DFT-PBEsol run on ScKSeTe (R3m, #160) finished: enthalpy of formation = -1.42 eV per atom
AM05 run on WMo2Ga (P42/mmc) (remark: doubtful: it includes the strain energy of another functional's geometry) finished: enthalpy of formation = -0.13 eV per atom
r2SCAN+D4+SOC run on CuK2Rb3P2 (R-3m, #166) finished: enthalpy of formation = -0.35 eV per atom
DFT (LDA) run on YScSb2 (Pmmn) (remark: doubtful: it includes the strain energy of another functional's geometry) finished: enthalpy of formation = -1.12 eV per atom
DFT-PBEsol run on CdZnLi8N4 (P2/m, #10) finished: enthalpy of formation = -0.38 eV per atom
DFT-PBEsol run on TiZrSi (I4/mmm, #139) finished: enthalpy of formation = -0.83 eV per atom
DFT-PBEsol run on lanthanum orthoantimonate (C2/c, #15) finished: enthalpy of formation = -2.44 eV per atom
r2SCAN+rVV10 run on GaNiV (I4mm, #107) finished: enthalpy of formation = -0.29 eV per atom